Simulation summary

Formula  Symmetry  Theory  Result
Pt₂CuAg  #166  DFT-PBEsol  resistivity at 300 K of a square wire 8 nm wide 8.5 μΩ cm
AuAlSe₂  #166  r²SCAN+rVV10  volume 23 Å³ per atom
LiScAuAl  #216  DFT-r2SCAN  density 6.98 g/cm³; energy above competing phases -78 meV/atom; cohesive energy 3.86 eV/atom
Na₃In₅Si₈O₂₄  #5  DFT-HSE06  calculated band gap 2.9 eV